First-principles data

With RPBE on rescaled PBEsol geometries, we obtain for the B step (close-packed, with a triangular microfacet) on the (111) surface of Rh (Fm-3m) (unreconstructed, one layer high) (remark: not checked against measurements; not resolved from the numerical error) an A in the step energy per length β(w) = β<sub>0</sub> + A/w² (w = terrace width) of 146 meV Å.